DFT results

VAu in P21/m, (010) surface, 5.5 Å film
functional: PBEsol+D3(BJ)-ATM
γ_surf: 2.21 J m-2

InSbSe2(10-10) in R-3m, rhombohedral, film thickness 7.2 Å
functional: DFT (LDA)
remark: doubtful: it includes the strain energy of another functional's geometry
γ_surf: 0.42 J m-2

V4Cr3 in Cm, (010) surface, 7.2 Å film
functional: MS-PBEl
remark: doubtful: it includes the strain energy of another functional's geometry
γ_surf: 3.24 J m-2

Al2AuPtCa(100) in P4/nmm, tetragonal, film thickness 8.6 Å
functional: r²SCAN+SOC
remark: doubtful: it includes the strain energy of another functional's geometry
γ_surf: 1.14 J m-2

Al5AsSb4 in Imm2, (100) surface, 4.3 Å film
functional: MACE-MPA-0 (machine-learned potential)
γ_surf: 0.47 J m-2

NiGeO3(11-20) in R-3, rhombohedral, film thickness 4.9 Å
functional: DFT-r2SCAN
γ_surf: 1.62 J m-2

L12-ordered Pt3Cr(311), film thickness 3.5 Å
functional: vdW-DF-cx
remark: doubtful: it includes the strain energy of another functional's geometry
γ_surf: 2.67 J m-2

ZnHgTe2(100) in Pna2_1, orthorhombic, film thickness 11.5 Å
functional: vdW-DF-C09
remark: doubtful: it includes the strain energy of another functional's geometry
γ_surf: 0.33 J m-2

Pt3S2Se2Te2(010) in Cm, monoclinic, film thickness 7.7 Å
functional: DFT-HSE06
remark: doubtful: it includes the strain energy of another functional's geometry
γ_surf: 0.91 J m-2

In5NP3As(11-20) in R3m, rhombohedral, film thickness 8.1 Å
functional: TM
remark: doubtful: it includes the strain energy of another functional's geometry
γ_surf: 0.54 J m-2

MoHfO4(110) in I4_1/amd, tetragonal, film thickness 7.0 Å
functional: r²SCAN+D3(BJ)-ATM
γ_surf: 1.69 J m-2

Na in Im-3m, (111) surface, 14.5 Å film
functional: EAM (force field)
γ_surf: 0.18 J m-2
measured: Na (Im-3m): mean surface energy 0.28 J/m²